Computed values

We ran r2SCAN+rVV10 on a neutral O vacancy (site 8 of 12) in V5O12 [P1] (34-atom cell, O-rich) (remark: doubtful: it includes the strain energy of another functional's geometry) and found that its formation energy is 3.0 eV.
When Cs2Rh2SeS3 [Cm] is calculated with HSE (remark: doubtful), the electron effective mass is 0.38 mₑ.
When B4P3As [P3m1] is calculated with HSE, the calculated direct gap E_g,dir is 3.399 eV.
When rock-salt hafnium(IV) carbide is calculated with optB88-vdW, the electronic DOS in a window of about ±0.4 eV centered on the Fermi energy is 0.148 states/eV per atom.
When a B-for-N substitution (BN) (site 2 of 2) in beta-tantalum heminitride (substituted fraction x = 1/9) is calculated with r²SCAN, the electronic DOS in a window of about ±0.4 eV centered on the Fermi energy is 0.296 states/eV per atom.
We ran HSE06+D3(BJ) on a C-for-N substitution (CN) (site 1 of 2) in CoN2O2I [Pnma] (substituted fraction x = 1/16) and found that its net μ_spin per cell is 1 μB.
We ran LAK on neutral antisite Te on the Se sublattice (TeSe) in a sheet of Sb2SeTe2 (20-atom supercell, elemental reference states) (remark: doubtful: it includes the strain energy of another functional's geometry) and found that its formation energy is 0.2 eV.
We ran HSE on the (1 1 0) surface plane of manganese(II) diarsenate (Mn2As2O7) [C2/m] (5.2 Å slab) (remark: not the ground state) and found that its E_vac − E_CBM is 3.8 eV.
We ran PET-MAD-S 1.6 (machine-learned potential) on Ga2In2As3Sb [Cmm2] and found that its volume per atom is 27 Å³ per atom.
We ran r2SCAN+D3(BJ) on a neutral H interstitial (H_i) in potassium metatantalate (KTaO3) [Cmmm] (30-atom supercell, elemental reference states) and found that its formation energy is 1.2 eV.
We ran SevenNet-l3i5 (machine-learned potential) on a neutral Rh monovacancy (VRh) in Ru3Rh2CoAl6 [Immm] (24-atom supercell, elemental reference states) and found that its formation energy is 2.3 eV.
We ran vdW-DF3-opt1 on Ba2SrAlO [P4/mmm] and found that its electronic DOS in a window of about ±0.4 eV centered on the Fermi energy is 0.675 states/eV per atom.
We ran GGA-PBEsol on the (10-10) surface plane of Sc3Ir2In3 [P-62m] (12.8 Å slab) and found that its specific surface energy is 1.7 J/m2.
When VCoPt14 [P4/mmm] is calculated with r²SCAN, the lattice parameter a is 5.497 Å and the c is 7.914 Å.
We ran HSE on Sc substituting for Zr (13-fold site) in Zr6RuBi2 [P31m] (1 in 18) and found that its electronic DOS in a window of about ±0.4 eV centered on the Fermi energy is 0.604 states/eV per atom.
We ran optPBE-vdW on a P-for-S substitution (PS) in Al2SSe2 [I4_1md] (substituted fraction x = 1/6) and found that its substitution energy is 2.5 eV.